- Ni9Al6Si10 in Imm2: r2SCAN shear modulus 90 GPa, Young's modulus 228 GPa
- sarcopside-type Fe₃O₈P₂: r2SCAN+U shear modulus 43 GPa, Young's modulus 113 GPa
- Mg₁₁S₁₆TiZn₄ in I4̄2m, tetragonal: r2SCAN shear modulus 23 GPa, Young's modulus 61 GPa
- HgLi₆O₆Sr₂ in R3̄, rhombohedral: PBEsol shear modulus 46 GPa, Young's modulus 115 GPa
- ordered CoGe₀.₃Si₀.₇ in P2₁, monoclinic: r2SCAN shear modulus 115 GPa, Young's modulus 293 GPa
- NiO₃Sr in P6₃cm, hexagonal: r2SCAN+U shear modulus 52 GPa, Young's modulus 131 GPa
- W2Te2SeS in P21/c: r2SCAN+rVV10 shear modulus 32 GPa, Young's modulus 79 GPa
- F₂La₂OSe in P6₃/m, hexagonal: r2SCAN shear modulus 41 GPa, Young's modulus 105 GPa
- O₂V(M1): r2SCAN+U shear modulus 100 GPa, Young's modulus 257 GPa
- BiCaPd₆ in P6̄m2, hexagonal: r2SCAN shear modulus 36 GPa, Young's modulus 99 GPa
- Al4BiSb3 in Pmn21: r2SCAN+rVV10 shear modulus 30 GPa, Young's modulus 76 GPa
- HgNbTa in P4/nmm, tetragonal: r2SCAN shear modulus 27 GPa, Young's modulus 75 GPa